Formula, Case, Method, Remark, "gas permeation barrier, taken as the maximum insertion energy along the easiest path through the glass with respect to the free gas (median of 5 supercells) [eV]", "Median diffusion activation energy E_D (5 cells, maximum along the most favourable pathway through the glass, measured from the most stable site) [eV]"
borophosphosilicate glass with three B and two P to 14 Si (modelled as Si28B6P4O75), one HCl molecule, rev-vdW-DF2 on r²SCAN+rVV10 geometries, "not checked against measurements; the glass is a bond-switching model; for the intact gas, which may also react with the glass; in some cells the gas reacts beyond the saddle, or the top is approximate, as no saddle converged", 0.99, 1.46